At the LAK on r2SCAN geometries level, an O atom (bonded to 1 In and 2 Ga at 1.87 to 2.15 Å) in a-InGaZnO4 (defect-free, quenched sample 1) (remark: such values missed their lab check; a learned potential made the glass) shows a ¹⁷O quadrupolar coupling constant C_Q of 5.18 MHz.
At the LAK on r2SCAN geometries level, an O atom (bonded to 1 In and 3 Zn; 3.40 Å from the defect) at an O vacancy holding one H (charge +1; as H on metal; the missing O was bonded to 1 In, 1 Ga and 2 Zn; nearest metals Ga at 1.9 Å, Zn at 2.0 Å, Zn at 2.4 Å, In at 2.8 Å and Zn at 3.6 Å) in amorphous mixed oxide of indium, gallium and zinc in the atomic proportions 1:3:6 (remark: such values missed their lab check; a learned potential made the glass) shows a ¹⁷O quadrupolar coupling constant C_Q of 3.48 MHz.
At the HSE06 on r2SCAN geometries level, an O atom (bonded to 3 Ga and 1 Zn; to 2 Ga and 1 Zn without the defect; 2.18 Å from the defect) at an O vacancy (charge +2; the missing O was bonded to 2 Ga and 1 Zn; nearest metals Ga at 1.9 Å, Ga at 2.0 Å, Zn at 2.2 Å, Zn at 3.1 Å and Ga at 3.2 Å) in amorphous Ga-Zn-O with Ga:Zn = 1:1 (remark: such values missed their lab check; a learned potential made the glass) shows a ¹⁷O quadrupolar coupling constant C_Q of -3.44 MHz.
According to r2SCAN, an O atom (bonded to 2 In and 2 Ga at 1.90 to 2.23 Å) in amorphous In-Ga-O with In:Ga = 1:2 (defect-free, quenched sample 1) (remark: such values missed their lab check; a learned potential made the glass) has a ¹⁷O quadrupolar coupling constant C_Q of -2.90 MHz and an EFG asymmetry parameter η of 0.79.
At the r2SCAN level, an O atom (bonded to 4 In at 2.09 to 2.23 Å) in amorphous mixed oxide of indium, gallium and zinc in the atomic proportions 2:1:1 (defect-free, quenched sample 5) (remark: such values missed their lab check; a learned potential made the glass) shows a ¹⁷O quadrupolar coupling constant C_Q of 2.17 MHz and an EFG asymmetry parameter η of 0.31.
According to r2SCAN, an O atom (neighbours In at 2.09 Å (which has 5 O), In at 2.19 Å (6 O), In at 2.28 Å (6 O), In at 2.34 Å (5 O); 2.37 Å from the defect) at an O vacancy (charge +2; the missing O was bonded to 3 In and 1 Zn; nearest metals Zn at 2.1 Å, In at 2.2 Å, In at 2.5 Å, In at 2.7 Å and Zn at 3.4 Å) in amorphous In-Zn-O with In:Zn = 1:1 (remark: such values missed their lab check; a learned potential made the glass) has a ¹⁷O quadrupolar coupling constant C_Q of -3.31 MHz and an EFG asymmetry parameter η of 0.53.
According to HSE06 on r2SCAN geometries, an O atom (bonded to 3 In at 2.07 to 2.17 Å) in amorphous In-Ga oxide (In:Ga = 3:1) (defect-free, quenched sample 4) (remark: such values missed their lab check; a learned potential made the glass) has a ¹⁷O quadrupolar coupling constant C_Q of 5.30 MHz.
According to r2SCAN, an O atom (bonded to 4 In at 2.13 to 2.29 Å) in amorphous In-Ga-Zn oxide (In:Ga:Zn = 3:2:1) (defect-free, quenched sample 2) (remark: such values missed their lab check; a learned potential made the glass) has a ¹⁷O quadrupolar coupling constant C_Q of 2.94 MHz and an EFG asymmetry parameter η of 0.30.